DFT results

crystal, symmetry, system, theory, remark, result
ordered LiZnIn0.5Ga2.5As4, No. 25, -, PBEsol, -, bulk modulus 64 GPa
ordered NaSr0.5Ca0.5HgBi, No. 122, -, HSE06, -, computed energy band gap 0.47 eV
lithium beryllium antimonide LiBeSb, No. 186, -, HSE06, -, computed smallest direct gap 1.77 eV; computed E_gap with SO coupling 1.13 eV
nickel titanium telluride NiTiTe2, No. 164, -, r2SCAN, -, density 7.27 g/cm³; energy above the lowest-energy combination of other phases 181 meV per atom; cohesive energy Ec 3.96 eV per atom; electronic density of states at the Fermi level N(EF) 0.30 per eV per atom
K2Cu3(SeO3)4, No. 2, -, r2SCAN+U, the magnetic order is undecided, net magnetic moment μ 0.05 μB/atom
radium iron arsenide RaFe2As2, No. 139, "double counting: fixed, bands: r2scan, kelvin: 600", r2SCAN+DMFT at 600 K with a fixed double counting, -, change in resistivity ρ on lowering the assumed scattering rate from Γ to Γ/10 16 %; electronic thermal conductivity κe in the paramagnetic state at 600 K from DMFT 5.4 W/m-K
HfTiNi2Ge2, P-4m2, "(001) surface, no spin", r2SCAN, may be polar, surface formation energy 2.23 J/m²
platinum tungsten oxide Pt2WO4, No. 15, -, r2SCAN, -, bulk modulus 135 GPa
BiScS3, Pnma, -, r2SCAN, -, high-frequency dielectric constant ε∞ 9.75; wavenumber of the lowest optical phonon at the Γ point 28 1/cm; highest phonon frequency at Γ with the non-analytical term correction 367 1/cm
cesium potassium antimonide CsKSb, No. 62, temperature: 300, r2SCAN+rVV10, -, "c-axis phonon thermal conductivity κph at T = 300 K (Boltzmann transport equation, r²SCAN meta-GGA) 0.43 W/m-K"
Mo2O5F2, No. 42, -, r2SCAN, -, density 4.17 g/cm³; energy above the lowest-energy combination of other phases 7 meV per atom; cohesive energy Ec 5.28 eV per atom
Ca3MgTe2Br4, R3m, -, r2SCAN+rVV10, -, density 3.86 g/cm³; energy above the lowest-energy combination of other phases 19 meV per atom; cohesive energy Ec 3.89 eV per atom